DFT results

With r2SCAN, we obtain for Au5Cu4Ge (110) in P4/mmm, tetragonal (film 6.6 angstroms in thickness) a work function φ of 5.0 eV.